First-principles data

[harmonic transition-state theory on optB88-vdW//rev-vdW-DF2] Ru(acac)3* → Ru(CH3C(O)CHC(CH2)O)(acac)2* + H* step on ruthenium (0001) bearing 5.7 adsorbed NH per nm², 1.59 nm² cell, acac: acetylacetonate (remark: the same calculation in rev-vdW-DF2 missed its lab check on clean surfaces' barriers; any barrier to entering the layer is left out; may be too fast, as any rise to the separated fragments isn't counted): log10 of the reaction probability per collision from the gas (300 °C, if the layer doesn't block it) = 0.0